formula & symmetry & functional & remark & result \\
\hline
Mg2HfSnO6 & R3 & GGA-PBEsol & - & mean electronic dielectric constant ε$_{∞}$ 4.027; n$_{avg}$ (long-wavelength limit, mean over directions) 2.007; birefringence Δn (n$_{e}$ − n$_{o}$) -0.018 \\
Zn4Te3Se & P-43m & PBE+U & doubtful & mean electronic dielectric constant ε$_{∞}$ 8.466 \\